First-principles data

Compound	Symmetry	Theory	Volume per atom [Å³/atom]
cubic Li2TlIn	F-43m, cubic	DFT (r2SCAN)	21
inverse spinel MgIn2O4	Imma, orthorhombic	DFT (r2SCAN)	13
orthorhombic TlP2ON3	Ima2, orthorhombic	DFT (r2SCAN)	14
orthorhombic Ca2Hg	Pnma, orthorhombic	DFT (r2SCAN)	31
tetragonal In7N	P-4m2, tetragonal	r2SCAN+rVV10	23
RaB2C2	I4/mcm	DFT (r2SCAN)	14
tetragonal Y2H5	P4/mmm, tetragonal	DFT (r2SCAN)	10
NiPdAs	P-62m	DFT (r2SCAN)	14
Ca2HgN	P-3m1	r2SCAN+rVV10	21
cubic Cs2MgMnBr6	Fm-3m, cubic	r2SCAN+rVV10	31
rhombohedral KNaAl2H8	R-3m, rhombohedral	r2SCAN+rVV10	13
tetragonal Zr3O4F4	I-42m, tetragonal	DFT (r2SCAN)	12
orthorhombic BaPbSn2O6	Imm2, orthorhombic	DFT (r2SCAN)	14
hexagonal Mo2ReP3	P-62m, hexagonal	DFT (r2SCAN)	14
orthorhombic GeBrCl	Pnma, orthorhombic	r2SCAN+rVV10	29
monoclinic Ba2Sr4N3H3	C2/m, monoclinic	r2SCAN+rVV10	21